DFT (r2SCAN) gives the (101) surface of Nb2MoO8 (space group P1) a surface energy of 0.71 J/m^2.
r2SCAN+rVV10 predicts that CuTaS3 (space group Pnma) has a ΔEf of -0.92 eV per atom.